Computed values

amorphous SiOₓ with x = 1.75 (modelled as Si40O70), reaction Si-O + H2 → Si-H + H-O of one molecule with one Si-O bond, lowest found in a search over such bonds by r²SCAN+rVV10 (remark: this method missed its lab check on reaction energies; the glass is a bond-switching model) => reaction energy relative to the gas-phase molecule and the pristine glass (negative = exothermic) 0.39 eV
H2_ad → 2 H_ad on Mo(321) with a preadsorbed I layer of 6.3 atoms nm⁻², supercell area of 1.11 nm² by r²SCAN+rVV10//rev-vdW-DF2 (remark: not checked against measurements; an adsorbed state may be short-lived) => energy change of the surface reaction, each species adsorbed on its own -1.40 eV
carbon-doped oxide (SiCOH) with one CH3 per Si (amorphous Si22C22O33H66 model), reaction Si-CH3 + HBr → Si-Br + CH4 of one molecule with one Si-CH3 bond, d(Si–C) = 1.84 Å for a single typical bond, Si–O = 1.62, 1.63, 1.63 Å and Si–C = 1.84 Å at the attacked Si, leaving C bound to 3 H and 1 Si at 111°, 111°, 111° to the bond by PBE0-D3(BJ) on r²SCAN+rVV10 geometries (remark: the same calculation in r2SCAN+rVV10 missed its lab check on reaction energies; the glass is a bond-switching model) => energy of reaction (referenced to the free gas and pristine glass, with the byproduct desorbed to the gas phase, negative when favorable) -1.01 eV
the reaction Zr(N(CH3)2)3(Cp)* → Zr(N(CH3)2)3* + (Cp)* on Si-terminated ZrSi2(021) (axes c < a < b) by r²SCAN+rVV10//rev-vdW-DF2 (remark: this method puts whole depositions too far uphill) => energy change of the surface reaction, each species adsorbed on its own -0.66 eV
Langmuir–Hinshelwood step cyclo[C(CHCH2)CH(O)CHCHCH](a) + O(a) → cyclo[C(CHCH)CH(O)CHCHCH](a) + OH(a) over Rh(100) by optB88-vdW//rev-vdW-DF2 (remark: not checked against measurements) => energy change of the surface reaction, each species adsorbed on its own 0.02 eV
(100)-oriented Si0.5Ge0.5 with a 2×1 surface whose dimer atoms each carry one H, etch step (*Ge)2(*SiH)Ge• + ClF3(g) → (*Ge)2(*SiH)GeF + ClF2(g) (the dangling bond taking F from ClF3), cell area 1.22 nm² by r²SCAN+rVV10 (remark: not checked against measurements; one random arrangement of the alloy; other bonds change too) => reaction energy ΔE_r (free reactants to adsorbed products, desorption excluded) -5.11 eV
reaction SiCH3* + H* → CH4* + Si* on Ni/Si-terminated NiSi(010) (axes b < a < c) by r²SCAN+rVV10//rev-vdW-DF2 (remark: not checked against measurements) => energy change of the surface reaction, each species adsorbed on its own 0.74 eV
rutile-type SnO2(110) bearing 4.7 terminal F/nm² and 4.7 bridging F/nm² after fluorination, etch step *SnF2 + HCl(g) → *SnF2-Cl + H (on 1 O) (HCl splitting its H-Cl bond), before the step the site Sn has bonds of 2.02, 2.02, 2.03 and 2.03 (to O) and 2.08 and 2.08 Å (to F), 1.29 nm² slab cell by r²SCAN+rVV10 (remark: not checked against measurements; sensitive to the slab's thickness) => relative energy of the product (separated reactants = 0) 0.94 eV
the reaction CF* → C* + F* on Pt(111) by optB88-vdW//rev-vdW-DF2 (remark: not checked against measurements) => energy change of the surface reaction, each species adsorbed on its own 1.11 eV
reaction Ni(tmeda)(CH3)Cl* + H* → Ni(tmeda)Cl* + CH4* on Al-terminated Ni2Al3(10-11), tmeda: tetramethylethylenediamine by RPBE//rev-vdW-DF2 (remark: this method puts whole depositions too far uphill; a bond is so stretched that an adsorbate may be little more than its pieces) => energy change of the surface reaction, each species adsorbed on its own -0.75 eV
pristine IrO2(110) surface, etch step *Ir + *OH + HF(g) → *Ir-F + H2O(g) (HF turning OH into H2O; once the site has reacted with 1 HF), 1.20 nm² supercell by RPBE//r²SCAN+rVV10 (remark: not checked against measurements; a structure isn't fully relaxed; its electronic state is in doubt; other bonds change too) => reaction energy from the separated reactants to the separated products 1.01 eV
breakdown of SiCl(CH3)3 already adsorbed on copper (111) into SiCl(CH3)2* and CH3* by r²SCAN+rVV10//rev-vdW-DF2 (remark: not checked against measurements) => energy change of the surface reaction, each species adsorbed on its own 0.25 eV
vitreous La2Si2O7, reaction Si-O + CH3OH → Si-OCH3 + H-O of one molecule with one Si-O bond, site selected as typical, Si–O distance 1.66 Å, first shell of 4 O for the attacked Si and 2 Si for the leaving O, Si–O–Si = 118° by rev-vdW-DF2 on r²SCAN+rVV10 geometries (remark: the same calculation in r2SCAN+rVV10 missed its lab check on reaction energies; a learned potential made the glass; other bonds change too; the search is unsure in glasses with a metal) => reaction energy relative to the gas-phase molecule and the pristine glass (negative = exothermic) 1.27 eV
H-terminated Si(110) (one H per surface Si atom), etch step (*Si)(*SiH)2SiH + F2(g) → (*Si)(*SiH)SiHF + *SiHF (F2 breaking the Si-Si chain bond), cell area 1.25 nm² by HSE06-D3(BJ)//r²SCAN+rVV10 (remark: not checked against measurements; the molecule's second half may instead land elsewhere or escape) => relative energy of the product (separated reactants = 0) -6.66 eV
amorphous Si3N4 surface terminated with 4.3 NH2 and 4.3 NH per nm², etch step (*N)3Si(NH2) + HF(g) + NH3(g) → (*N)2SiF(NH2) + *NH + NH3(g) (HF breaking the Si-N back bond, with NH3 as the proton's relay), initial coordination shell of the reacting Si: 4 N at 1.73, 1.73, 1.79 and 1.79 Å, scissile bond 1.79 Å, supercell area 1.16 nm² by r²SCAN+rVV10 (remark: not checked against measurements; its edge-sharing tetrahedra may be unusually reactive; one patch of a glass that a learned potential made; one site of one small amorphous model; other bonds change too; the product has a lower form; the surface is metastable, as it has a lower form) => reaction energy from separated reactants to separated products -0.52 eV, reaction energy ΔE_r (free reactants to adsorbed products, desorption excluded) -0.87 eV
reaction Zr(cyclo[C(CH3)CHCCHCH])(CH3O)(MeCp)(CH3)* → Zr(CH3O)(MeCp)(CH3)* + cyclo[C(CH3)CHCCHCH]* on Al-terminated D023-ZrAl3(110) by RPBE//rev-vdW-DF2 (remark: this method puts whole depositions too far uphill) => energy change of the surface reaction, each species adsorbed on its own 0.05 eV